First-principles data

| Crystal | Space group | Case | Theory | Remark | E_form [eV] |
|---|---|---|---|---|---|
| Pb5Se3Te2 | Immm | neutral Pb monovacancy (site 3 of 3), 30-atom cell, from the pure elements | MACE-MPA-0 (machine-learned potential) | - | 1.45 |
| CdHg5SeTe5 | P1 | neutral Te monovacancy (site 5 of 5), 24-atom cell, from the pure elements | PET-OMAD-S (machine-learned potential) | - | 1.24 |
| In2GaSb3 | P21 | neutral In monovacancy (site 2 of 2), 24-atom cell, from the pure elements | DFT-r2SCAN | doubtful | 2.66 |
| MgSc2In | Pmmm | neutral Sc monovacancy, 32-atom cell, from the pure elements | r2SCAN+SOC | doubtful: it includes the strain energy of another functional's geometry | 1.75 |
| Sn2Ge4SeTe5 | Pm | neutral Sn interstitial, 48-atom cell, from the pure elements | SCAN | doubtful: it includes the strain energy of another functional's geometry | 0.82 |
| Sr2Zn4InAl3 | P-4m2 | neutral Sr interstitial, 30-atom cell, from the pure elements | DFT-HSE06 | doubtful: it includes the strain energy of another functional's geometry | 3.58 |
| LaSc3O6 | R3 | neutral La monovacancy, 40-atom cell, from the pure elements | DFT-PBEsol | - | 12.32 |
| Ca3Pd2 | P4/mbm | neutral Ca monovacancy (4-fold site), 30-atom cell, Pd-rich | DFT-HSE06 | doubtful: it includes the strain energy of another functional's geometry | 0.13 |
| Sc3Ir2Zn | P4/mmm | neutral Ir-on-Zn antisite, 24-atom cell, from the pure elements | r2SCAN+SOC | doubtful: it includes the strain energy of another functional's geometry | -1.16 |
| In3Sn5 | Pmmm | neutral Sn interstitial, 32-atom cell, Sn-rich | DFT-r2SCAN | doubtful: it includes the strain energy of another functional's geometry | 1.18 |
| braggite PdPt3S4 | - | neutral Pt monovacancy (site 1 of 2), 32-atom cell, from the pure elements | DFT-r2SCAN | - | 2.39 |
| In2GaP2As | P-3m1 | neutral P monovacancy, 24-atom cell, from the pure elements | DFT-HSE06 | doubtful: it includes the strain energy of another functional's geometry | -0.13 |
| GaB4P4Sb | I-4 | neutral H interstitial, 30-atom cell, from the pure elements | DFT (LDA) | doubtful: it includes the strain energy of another functional's geometry | 1.45 |
| CoNi4Cu3 | P2/m | neutral Cu monovacancy (next to 2 Co, 3 Cu and 7 Ni), 32-atom cell, from the pure elements | DFT-PBEsol | - | 1.56 |
| Li5AlS4 | P21/m | neutral Al interstitial, 40-atom cell, from the pure elements | r2SCAN+rVV10 | - | 4.95 |
| InAlPSb | Pmm2 | neutral P-on-In antisite (site 2 of 3), 24-atom cell, from the pure elements | DFT-PBEsol | - | 1.70 |
| VMoPt4Si6 | Pm | neutral vanadium antisite on the Pt site (site 3 of 4), 24-atom cell, from the pure elements | DFT-PBEsol | - | 2.05 |
| K3Ta2NbO9 | Cmmm | neutral F interstitial, 30-atom cell, from the pure elements | r2SCAN+rVV10 | doubtful: the cell isn't fully relaxed | 0.77 |
| BeAcGeH | P3m1 | neutral Ge antisite on the Be site, 36-atom cell, from the pure elements | DFT-HSE06 | doubtful: it includes the strain energy of another functional's geometry | 0.99 |
| ZnBi2MnO6 | R3 | neutral O interstitial, 30-atom cell, from the pure elements | DFT-PBEsol | - | 1.22 |
| SrZn2AlSi | I4mm | neutral Si monovacancy, 25-atom cell, from the pure elements | DFT-r2SCAN | - | 1.89 |
| Hf2TaNbC4 | R-3m | neutral Ta monovacancy, 32-atom cell, from the pure elements | DFT-r2SCAN | - | 6.82 |
| Zn3GeSb4 | I-42m | neutral Zn monovacancy (site 1 of 2), 32-atom cell, from the pure elements | DFT-PBEsol | - | 1.15 |
| ScZnGaAl | Pmmm | neutral Sc antisite on the Al site, 32-atom cell, from the pure elements | r2SCAN+SOC | doubtful: it includes the strain energy of another functional's geometry | 0.53 |
| Ba4SSe3 | R-3m | neutral Ba monovacancy (next to 3 S and 3 Se), 32-atom cell, from the pure elements | DFT-PBEsol | - | 7.08 |
| Sc10Ga3Bi3 | P-62m | neutral O interstitial, 32-atom cell, from the pure elements | DFT-r2SCAN | - | -5.96 |
| Ba8Pt2Pd3 | C2/m | neutral Pt-on-Pd antisite (site 2 of 2), 26-atom cell, from the pure elements | DFT-r2SCAN | - | -0.76 |
| YScIrNi | F-43m | neutral Ir antisite on the Y site, 32-atom cell, from the pure elements | DFT-r2SCAN | - | 1.92 |
| SrAgSi | P63/mmc | neutral Ag monovacancy, 24-atom cell, from the pure elements | DFT-HSE06 | doubtful: it includes the strain energy of another functional's geometry | 1.43 |
| HfZr2MoC4 | R3m | neutral Zr antisite on the Hf site, 32-atom cell, from the pure elements | optB86b-vdW | doubtful: it includes the strain energy of another functional's geometry | 0.11 |
| HgZn7SeTe7 | Pm | neutral Zn monovacancy (site 7 of 7), 32-atom cell, from the pure elements | DFT-r2SCAN | doubtful | 2.23 |
| Ir5RhAl6 | Cmmm | neutral N interstitial, 36-atom cell, from the pure elements | optB88-vdW | doubtful: it includes the strain energy of another functional's geometry | 3.05 |